[r2SCAN] vacancy-compensated Ca-doped Pca2₁ ZrO2, Ca on 3.12% of cation sites and vacancies on 1.56% of O sites, one Zr31CaO63 quasi-random supercell as a single-domain (111) film, equibiaxial strain of +3%, Voigt axes set with 1 on the long axis and 3 on the polarization vector counted from the fluorite structure (remark: not checked against measurements; the polar phase is strongly distorted): piezoelectric constant d33,f of a clamped film (along its normal) = 6.99 pm/V
[ωB97M-V//ωB97X-D3(BJ)] gaseous LaCl(SH), name: chloro(sulfanyl)lanthanum (remark: not checked against measurements): adiabatic electron affinity = 1.30 eV